First-principles data

DFT-HSE06 run on tetragonal ordered CsMg0.5Cd0.5P in P-4m2, neutral P vacancy (VP), simulation box of 24 atoms (remark: doubtful: the run may have ended in a false, metastable or unconverged electronic or spin state) finished: computed width of the largest electronic gap close to EF = 0.824 eV, total spin magnetic moment of the cell = 0.000 μB, maximum local spin moment = 0.000 μB
r2SCAN+rVV10 run on triclinic ordered In0.5Ga0.5P0.25As0.75 in P1 finished: computed width of the largest electronic gap close to EF = 0.626 eV, computed energy separation between the highest filled and lowest empty states = 0.626 eV